DFT results

Mg2LuSbO6 (R3) / BEEF-vdW / lowest zone-centre optic mode frequency (negative when imaginary) 140.8 cm⁻¹